{"compound": "trigonal Ir2SrO6", "space_group": "P-31m, #162", "method": "PBEsol", "remark": "doubtful", "ΔEf [eV atom⁻¹]": -1.33}
{"compound": "hexagonal Ti2GeN", "space_group": "P63/mmc, #194", "method": "OFR2", "ΔEf [eV atom⁻¹]": -1.33}
{"compound": "trigonal C6GeSi5", "space_group": "P3m1, #156", "method": "r²SCAN", "ΔEf [eV atom⁻¹]": 0.46}
{"compound": "NbRu4Ge3", "space_group": "Pmmm", "method": "r²SCAN", "ΔEf [eV atom⁻¹]": -0.25}
{"compound": "hexagonal GaRu3Ge2", "space_group": "P63/mmc, #194", "method": "PET-OMAD-S (machine-learned potential)", "ΔEf [eV atom⁻¹]": -0.01}
{"compound": "rhombohedral Er2SbSe", "space_group": "R-3m, #166", "method": "PBEsol", "ΔEf [eV atom⁻¹]": -1.58}
{"compound": "monoclinic Sn2Cu2P3Sb", "space_group": "C2, #5", "method": "PBEsol", "ΔEf [eV atom⁻¹]": 0.01}
{"compound": "orthorhombic SnMg2Se4", "space_group": "Cmc21, #36", "method": "PBEsol", "ΔEf [eV atom⁻¹]": -0.79}
{"compound": "orthorhombic NbBiO4", "space_group": "Cmc21, #36", "method": "MACE-MPA-0 (machine-learned potential)", "ΔEf [eV atom⁻¹]": -2.23}
{"compound": "delafossite ScAgO2", "space_group": "R-3m, #166", "method": "RPA@r²SCAN", "ΔEf [eV atom⁻¹]": -2.49}
{"compound": "trigonal NiRh2Ru7", "space_group": "P3m1, #156", "method": "PBEsol", "ΔEf [eV atom⁻¹]": 0.02}
{"compound": "monoclinic PtZrS3Se", "space_group": "Pm, #6", "method": "r²SCAN+rVV10", "ΔEf [eV atom⁻¹]": -1.07}